Computed values

Mo$_3$N$_4$ (space group Pbcn) by r2SCAN+rVV10 => magnetization M 0.0 μB per atom
KMnO4 (space group Pnma) by DFT-r2SCAN => magnetization M 0.0 μB per atom
Pd5Te3 (space group C2221) by r2SCAN+rVV10 => magnetization M 0.0 μB per atom
HfV$_2$Co (space group Cm) by DFT-r2SCAN (remark: the magnetic order is undecided) => magnetization M 0.1 μB per atom
Gd$_3$TiO$_6$ (space group I-4m2) by r2SCAN+U (remark: the magnetic order is undecided) => magnetization M 0.0 μB per atom
TiGe$_2$N$_4$ (space group P4$_1$22) by DFT-r2SCAN => magnetization M 0.0 μB per atom
Ba$_2$SnTcO$_6$ (space group P4/mmm) by r2SCANh => magnetization M 0.0 μB per atom
ZrO$_2$ (space group I4/m) by DFT-r2SCAN => magnetization M 0.0 μB per atom
Co$_3$Pt (space group P4/mmm) by DFT-r2SCAN => magnetization M 1.5 μB per atom
PdTi3O8 (space group Pmmm) by DFT-HSE06 => magnetization M 0.0 μB per atom
Sc$_3$Zr$_5$Si$_3$P$_5$S$_{32}$Cl$_2$ (space group P1) by r2SCAN+rVV10 => magnetization M 0.0 μB per atom
BeMnCrO$_4$ (space group P2$_1$/c) by r2SCAN+U => magnetization M 0.6 μB per atom
Fe2AgGe (space group P-3) by DFT-r2SCAN (remark: the magnetic order is undecided) => magnetization M 1.2 μB per atom
SrMo2O6 (space group C2/m) by DFT-r2SCAN => magnetization M 0.0 μB per atom
Co$_5$Ge (space group Cmmm) by DFT-r2SCAN => magnetization M 1.4 μB per atom
Ni$_2$Pd$_4$CuAu (space group P4/mmm) by DFT-r2SCAN => magnetization M 0.3 μB per atom